Simulation summary

Compound, Space group, Case, Functional, Remark, Result, experimental value
zinc telluride, -, "Siᵢ diffusion, charge state +2", RPA+ on HSE06's orbitals, this method missed its lab check, migration energy for three-dimensional diffusion 1.22 eV, -
Cs2LiVO4, Cmc21, "(010) surface, ending in Cs over Cs and O, from the bulk band edges", HSE06, -, ionization potential 4.93 eV, -
A-gadolinia, -, "(011̄1) facet, terminated by O over Gd, from the bulk band edges", HSE06, -, CBM depth below vacuum 0.66 eV, Gd2O3 (Ia-3): electron affinity 2.5 eV
monoclinic zirconium dioxide, P2₁/c, "interstitial vanadium diffusion, charge state +2, unpaired electrons: 3", HSE06, -, migration energy barrier along the [1 0 1] direction 2.33 eV, -